Task: estimate the r2SCAN result for rhombohedral Fe₅Co₂ (112̄0) in R3̄m.
Answer: adsorption energy of O by r2SCAN -1.039 eV

Task: estimate the r2SCAN result for the (110) surface of Zr2Ni2In in P4/mbm (no spin).
Answer: surface energy 1.90 J/m²

Task: estimate the r2SCAN result for tetragonal YNi₉Zn₂ in P4/mbm.
Answer: shear modulus 69 GPa and Young's modulus 182 GPa

Q: What does the study of a defect (r2SCAN+rVV10, against HSE06's band edges) give for Cuᵢ in monoclinic Cu₂HgSiTe₃S in Cm?
A: The defect's formation energy in mid-gap, under the growth that favours it is 0.93 eV and the interstitial's formation energy in mid-gap, from its element is 0.88 eV.